DFT results

LDA gives a neutral Sn monovacancy (next to 4 Si) in SnGe2Si4 [Imm2, no. 44] (supercell of 28 atoms) (remark: doubtful: a label or description may not fit the structure that was computed) a calculated gap between filled and empty levels of 0.000 eV.
MS-PBEl predicts that Te2As2S [R-3m, no. 166] has a mean electron mass of 0.10 m_e.
PBEsol+D3(BJ) predicts that MgLa2 intermetallic [Cmcm, no. 63] (remark: doubtful: it includes the strain energy of another functional's geometry) has an energy of formation of 0.04 eV/atom.
DD-r2SCANH gives Zn6Te5S [P31m, no. 157] a calculated band gap of 2.21 eV.
PBEsol gives the ordered CdS0.25Se0.75 (010) surface [C2/m, no. 12] (7.9 Å thick) an electron affinity of 4.98 eV.
MACE-MPA-0 (machine-learned potential) gives potassium actinium bismuth telluride (K2AcBiTe4) [P2/m, no. 10] a volume of 39.8 Å³/atom.
PBEsol gives S substituting for I in a sheet of CaTlTeI (1/9 substitution) (remark: doubtful) an electron affinity of 5.83 eV.
r2SCAN predicts that the (100) surface of Cu7GaSi2 [I4/mmm] (5.9 Å film) (remark: doubtful: the cells may differ in a second way, such as a distortion that only some of them made, so their differences needn't come from the stated change) has a surface energy of 1.26 J/m2.
r2SCAN gives a neutral Ta monovacancy (6-fold site) in KTaO3 (potassium tantalate) [C2/c, no. 15] (40-atom cell, chemical potentials of the pure elements) a defect formation energy of 13.24 eV.
HSEsol predicts that Zr2Rh2InGa intermetallic [Amm2, no. 38] has a density of states within about 0.4 eV of the Fermi level of 0.543 states/eV per atom.
r2SCAN gives F substituting for O (site 1 of 2) in Na5NpO6 [C2/m] (1 in 18) a substitution energy of -2.58 eV.
LDA gives a free-standing 2D crystal of 1T-chromium ditelluride (1 monolayer) (remark: doubtful) a work function of 5.30 eV.